{"formula": "β-Si3N4(0001) with 6.0 OH and 6.0 NH per nm²", "case": "reaction O-H* + Hf(OtBu)4 → O-Hf(OtBu)3* + tBuOH (Hf(OtBu)4 = tetrakis(tert-butoxo)hafnium), 1.50 nm² cell, gas at 10 Pa", "xc": "transition-state theory on rev-vdW-DF2//r2SCAN+rVV10", "remark": "this method missed its lab check on sticking probabilities; the slab has a lower form", "log10 of the net rate per site in s⁻¹ at 150 °C, ignoring competing reactions": -2.1, "log10 of the net rate per site in s⁻¹ at 250 °C, ignoring competing reactions": -3.0, "log10 of the net rate per site in s⁻¹ at 350 °C, ignoring competing reactions": -3.6, "log10 of the net rate per site in s⁻¹ at 450 °C, ignoring competing reactions": -4.0}
{"formula": "a-SiO2 (4.1 OH/nm²)", "case": "reaction MoCl5 → MoCl4* + Cl*, 1.45 nm² cell, gas at 10 Pa", "xc": "transition-state theory on HSE06-D3(BJ)//r2SCAN+rVV10", "remark": "r2SCAN+rVV10 missed its lab check on sticking probabilities; one patch of a glass that a learned potential made; the slab has a lower form; with estimated vibrations", "log10 of the net rate per site in s⁻¹ at 150 °C, ignoring competing reactions": -24.2, "log10 of the net rate per site in s⁻¹ at 250 °C, ignoring competing reactions": -19.7, "log10 of the net rate per site in s⁻¹ at 350 °C, ignoring competing reactions": -16.6, "log10 of the net rate per site in s⁻¹ at 450 °C, ignoring competing reactions": -14.4}
{"formula": "a-HfO2 (6.7 OH/nm²)", "case": "reaction PH3 → PH2* + H* (with the H going to the surface's O), 1.19 nm² cell, gas at 10 Pa", "xc": "transition-state theory on r2SCAN+rVV10", "remark": "this method missed its lab check on sticking probabilities; one patch of a glass that a learned potential made; other bonds change too; the product can fall back, so it assumes a further step that takes 1 s", "log10 of the net rate per site in s⁻¹ at 150 °C, ignoring competing reactions": -13.1, "log10 of the net rate per site in s⁻¹ at 250 °C, ignoring competing reactions": -12.9, "log10 of the net rate per site in s⁻¹ at 350 °C, ignoring competing reactions": -12.7, "log10 of the net rate per site in s⁻¹ at 450 °C, ignoring competing reactions": -12.6}
{"formula": "clean Ru(0001)", "case": "reaction [C4H9S]* + TiCl4 → Cl* + [C4H9S]TiCl3 at a full inhibitor layer of butanethiol (bound by BuSH → C4H9S* + ½ H2; 5.7 per nm²), 1.57 nm² cell, gas at 10 Pa", "xc": "transition-state theory on r2SCAN+rVV10", "remark": "not checked against measurements; from a constrained structure, not a true saddle; the separated products may be too high; the top may be a constrained point on the way into the layer; with estimated vibrations", "log10 of the net rate per site in s⁻¹ at 150 °C, ignoring competing reactions": -22.7, "log10 of the net rate per site in s⁻¹ at 250 °C, ignoring competing reactions": -18.4, "log10 of the net rate per site in s⁻¹ at 350 °C, ignoring competing reactions": -15.5}
{"formula": "bare Mo(110)", "case": "reaction MoOF4 → MoOF3* + F* at a full inhibitor layer of aniline (bound by aniline → C6H6N* + ½ H2; 2.6 per nm²), less one molecule per cell,, 1.54 nm² cell, gas at 10 Pa", "xc": "transition-state theory on rev-vdW-DF2//r2SCAN+rVV10", "remark": "not checked against measurements; from a constrained structure, not a true saddle; its electronic state is in doubt; the product can fall back, so it assumes a further step that takes 1 s; with estimated vibrations", "log10 of the net rate per site in s⁻¹ at 250 °C, ignoring competing reactions": 1.3, "log10 of the net rate per site in s⁻¹ at 400 °C, ignoring competing reactions": 1.0, "log10 of the net rate per site in s⁻¹ at 550 °C, ignoring competing reactions": 0.8}
{"formula": "bare Cu(111)", "case": "reaction Hf(NMe2)4 → C8H23HfN4* + H* (by C-H scission; Hf(NMe2)4 = tetrakis(dimethylamido)hafnium) at a full inhibitor layer of butyl(dimethylamino)dimethylsilane (bound by SiMe2(nBu)(NMe2) → SiC8H20N* + ½ H2; 1.3 per nm²), 1.48 nm² cell, gas at 10 Pa", "xc": "transition-state theory on optB88-vdW//r2SCAN+rVV10", "remark": "not checked against measurements; assumes that the H is carried off; with estimated vibrations", "log10 of the net rate per site in s⁻¹ at 150 °C, ignoring competing reactions": -10.0, "log10 of the net rate per site in s⁻¹ at 250 °C, ignoring competing reactions": -9.1, "log10 of the net rate per site in s⁻¹ at 350 °C, ignoring competing reactions": -8.5}
{"formula": "a-Al2O3 (7.2 OH/nm²)", "case": "reaction EtOH → OEt* + H* (by O-H scission; EtOH = ethanol), 1.11 nm² cell, gas at 10 Pa", "xc": "transition-state theory on HSE06-D3(BJ)//r2SCAN+rVV10", "remark": "r2SCAN+rVV10 missed its lab check on sticking probabilities; one patch of a glass that a learned potential made; the product can fall back, so it assumes a further step that takes 1 s; the product is barely a minimum; the slab has a lower form; with estimated vibrations", "log10 of the net rate per site in s⁻¹ at 150 °C, ignoring competing reactions": -6.8, "log10 of the net rate per site in s⁻¹ at 250 °C, ignoring competing reactions": -8.1, "log10 of the net rate per site in s⁻¹ at 350 °C, ignoring competing reactions": -9.0, "log10 of the net rate per site in s⁻¹ at 450 °C, ignoring competing reactions": -9.6}
{"formula": "bare TiN(100) surface", "case": "reaction Ru(EtCp)2 → C14H17Ru* + H* (by C-H scission, on the surface's metal atoms; Ru(EtCp)2 = bis(ethylcyclopentadienyl)ruthenium) at a full inhibitor layer of N,N-dimethylaniline (bound by PhNMe2 → C8H10N* + ½ H2; 2.2 per nm²), less one molecule per cell,, 1.78 nm² cell, gas at 10 Pa", "xc": "transition-state theory on r2SCAN+rVV10", "remark": "not checked against measurements; a higher saddle may lie on the way; an unconfirmed saddle; assumes that the H is carried off; its electronic state is in doubt; with estimated vibrations", "log10 of the net rate per site in s⁻¹ at 150 °C, ignoring competing reactions": -14.9, "log10 of the net rate per site in s⁻¹ at 250 °C, ignoring competing reactions": -11.5, "log10 of the net rate per site in s⁻¹ at 350 °C, ignoring competing reactions": -9.8}
{"formula": "clean W(110)", "case": "reaction [C2H6N]* + AlMe2(OiPr) → Me* + [C2H6N]AlMe(OiPr) (AlMe2(OiPr) = isopropoxodimethylaluminium) at a full inhibitor layer of bis(dimethylamino)dimethylsilane (bound by SiMe2(NMe2)2 → SiC4H12N* + C2H6N*; 1.3 per nm²), 1.48 nm² cell, gas at 10 Pa", "xc": "transition-state theory on r2SCAN+rVV10", "remark": "not checked against measurements; from a constrained structure, not a true saddle; the separated products may be too high; the top may be a constrained point on the way into the layer; with estimated vibrations", "log10 of the net rate per site in s⁻¹ at 150 °C, ignoring competing reactions": -10.3, "log10 of the net rate per site in s⁻¹ at 250 °C, ignoring competing reactions": -8.6, "log10 of the net rate per site in s⁻¹ at 350 °C, ignoring competing reactions": -7.4}
{"formula": "native copper oxide modeled as Cu2O(100) with 5.6 bridging OH nm⁻²", "case": "reaction [C4H12NSi]* + Ru(tmm)(CO)3 → [C4H12NSi]Ru(tmm)(CO)2* + CO (Ru(tmm)(CO)3 = tricarbonyl(trimethylenemethane)ruthenium) at a full inhibitor layer of bis(dimethylamino)dimethylsilane (bound by SiMe2(NMe2)2 + H* → SiC4H12N* + C2H7N; 1.4 per nm²), less one molecule per cell,, 1.43 nm² cell, gas at 10 Pa", "xc": "transition-state theory on HSE06-D3(BJ)//r2SCAN+rVV10", "remark": "not checked against measurements; an unconfirmed saddle; with estimated vibrations", "log10 of the net rate per site in s⁻¹ at 150 °C, ignoring competing reactions": -19.7, "log10 of the net rate per site in s⁻¹ at 250 °C, ignoring competing reactions": -16.0, "log10 of the net rate per site in s⁻¹ at 350 °C, ignoring competing reactions": -13.6}
{"formula": "a-InGaZnO4 (6.9 OH/nm²)", "case": "reaction O-[C3H9Si]* + Hf(NMe2)4 → O-Hf(NMe2)3* + [C3H9Si]NMe2 (Hf(NMe2)4 = tetrakis(dimethylamido)hafnium) at a full inhibitor layer of (dimethylamino)trimethylsilane (bound by SiMe3(NMe2) + H* → SiC3H9* + C2H7N; 3.4 per nm²), less one molecule per cell,, 1.16 nm² cell, gas at 10 Pa", "xc": "transition-state theory on optB88-vdW//r2SCAN+rVV10", "remark": "not checked against measurements; one patch of a glass that a learned potential made; the slab has a lower form; with estimated vibrations", "log10 of the net rate per site in s⁻¹ at 150 °C, ignoring competing reactions": -25.7, "log10 of the net rate per site in s⁻¹ at 250 °C, ignoring competing reactions": -22.0, "log10 of the net rate per site in s⁻¹ at 350 °C, ignoring competing reactions": -19.6}